DFT results

Rh5Ni in P4/mmm
functional: PBEsol+DMFT
long-time d-shell moment in the paramagnet (maximum over sites): 0.223 μ_B
largest instantaneous d-shell magnetic moment: 1.323 μ_B
mass enhancement m*/m: 1.346

Cs2UO4 in I4/mmm
functional: PBEsol
remark: without LO-TO splitting
maximum zone-center phonon frequency (no LO-TO splitting): 661 cm^-1

WOBr2I2 in P-1, P-1 order with 71% unlike pairs
functional: LDA
remark: doubtful: it includes the strain energy of another functional's geometry
E − E(C2/m ordering): 7.821 meV per atom

Ti7As in I4/mmm
functional: r2SCAN
mean density of states in a window of roughly ±0.2 eV centred on EF: 1.197 states/eV per atom